Computed values

Compound & Symmetry & System & Theory & Calculated band gap [eV] \\
\hline
C4Cr2MoSi & P3m1 & - & LAK & 0.0 \\
Ga2AlNP2 & I-4m2 & -3.6% biaxial strain in the (001) plane & LDA (VWN) & 0.3 \\